DFT results

Calculations on the V_O–C_O center in α-Al2O3 (net spin moment: 1 μB for charge +3, 0 μB for charge +2) with HSE06 (remark: it has rearranged away from the named sites; one charge is never the lowest (negative U)) yield a mass-weighted displacement ΔQ between the charge states (+3/+2) of 1.66 amu^½ Å and a largest displacement of an atom between the charge states (+3/+2) of 0.19 Å.
Calculations on copper interstitial at the P-core 30-degree Shockley partial in InP (space group F-43m, cubic) (Burgers vector 1/6⟨112⟩, line along ⟨110⟩, glide plane (111), core structure: glide set, with its core atoms paired along the line, one defect per 16.7 Å of line) with HSE06 on r2SCAN geometries (remark: the same calculation in r2SCAN missed its lab check in Si; includes the potential of a charged line, which depends on the cell) yield a binding energy to the dislocation (positive if they attract, Fermi level 0.55 eV above the valence band) of 0.31 eV and a binding energy to the dislocation (positive if they attract, Fermi level 1.29 eV above the valence band) of 1.79 eV.
With r2SCAN, we obtain for Y substituting for Hf at the (011) twin boundary in monoclinic HfO2 (substituting for Hf 3.3 Å from the boundary plane, charge -1, one solute atom per 1.13 nm²) (remark: not checked against measurements; no finite-size charge correction; the two grains differ in potential) a segregation energy from a substitutional site in bulk HfO2 (negative if bound) of -0.49 eV.
Calculations on the P_Si–B_Si center in sinoite (Si2N2O) (charge +1, spin 1/2, about C1 symmetry, nucleus: B with 1 O at 1.43 Å and 3 N at 1.54 to 1.66 Å, part of the defect, 1.66 Å from the atom with the most spin) with r2SCAN on HSE06 geometries (remark: not fully relaxed; in a test radical the isotropic part was over 25% off the all-electron value) yield an isotropic ¹¹B hyperfine coupling a of -17.4 MHz and an axial ¹¹B hyperfine coupling b (A∥ = a + 2b) of 1.64 MHz.